Formula, Symmetry, Method, Enthalpy of formation [eV per atom], experiment
HgPb5Bi2, I4/mmm, r2SCAN+rVV10, 0.02, -
Zr3Nb6Ge2C7, "R-3m, rhombohedral", r2SCAN meta-GGA, -0.75, -
chalcopyrite zinc tin arsenide, -, r2SCAN meta-GGA, -0.26, formation enthalpy -58.6 kJ/mol
O3-type potassium chromite, -, r2SCAN+U, -2.13, -
ReGaGe, "I4mm, tetragonal", r2SCAN meta-GGA, -0.04, -
(HF)3(NF3), "P1, triclinic", r2SCAN+D3, -1.20, -
Cs4Cu2PdS6, C2/m, r2SCAN meta-GGA, -0.87, -
Nb6SnTe, Pm-3, r2SCAN meta-GGA, -0.28, -
PbGeBr2Cl2, "P21, monoclinic", rev-vdW-DF2, -0.94, -
CaTcH8, "I4mm, tetragonal", r2SCAN meta-GGA, -0.16, -
Au4PbSb3, "Imm2, orthorhombic", r2SCAN meta-GGA, -0.03, -
gallium selenide (GaSe), "P-3m1, trigonal", r2SCAN+rVV10, -0.67, GaSe (phase not stated): formation enthalpy -38 kcal/mol (298 K)
Hg2SnF4, "I4/m, tetragonal", r2SCAN+rVV10, -1.77, -
ZrNiH3, "Cmcm, orthorhombic", r2SCAN meta-GGA, -0.48, -
NbSiS4, "P-3m1, trigonal", r2SCAN meta-GGA, -0.89, -
ordered Ba0.5Sr0.5HfO3, "Cmcm, orthorhombic", r2SCAN meta-GGA, -3.64, -